Computed values

compound & symmetry & case & method & remark & result \\
\hline
bcc elemental chromium(311) surface & - & 4.7 Å thick film & PBEsol & doubtful & mean distance to the nearest neighbour 2.303 Å; distance between the film's outermost nuclei 4.002 Å; shortest distance between two atoms 2.293 Å \\
monoclinic CaMoSiO$_5$ & C2/c, monoclinic & Al$_{Si}$ center, sublattice concentration 1/4 & r2SCAN+D3(BJ)-ATM & - & net spin moment of the cell 7 μB; largest spin moment on one atom 1.087 μB \\
tetragonal BaSr$_2$InO & P4/mmm, tetragonal & - & BLYP & - & density of states within about 0.4 eV of the Fermi level 0.664 states/eV per atom \\
tetragonal Zn$_3$SnSe$_4$ & I-42m, tetragonal & - & PBEsol & - & volume 25.6 Å³/atom \\
cubic cadmium(II) selenide & F-43m, cubic & Ge$_{Cd}$ center, sublattice concentration 1/16 & HSE06 & doubtful: it includes the strain energy of another functional's geometry & substitution energy 1.88 eV \\
monoclinic WPt$_2$Ni$_2$ & C2/m, monoclinic & - & HSE06 & - & density of states within about 0.4 eV of the Fermi level 0.510 states/eV per atom \\
monoclinic Sn$_3$SiO$_8$ & P2/m, monoclinic & - & r2SCAN & - & density 6.464 g/cm³; mean distance to the nearest neighbour 1.936 Å; lattice constant a 4.593 Å; lattice constant b 3.087 Å; lattice constant c 9.281 Å; β of the conventional cell 91.12 ° \\
monoclinic FeNi$_4$(100) surface & C2/m, monoclinic & 7.1 Å thick film & PBEsol & - & net magnetic moment 1.07 μB/atom \\